Formula & Space group & Method & Calculated minimum vertical band gap [eV] \\
\hline
BaSnV2O8 & P-3m1 & HSE12 & 5.414 \\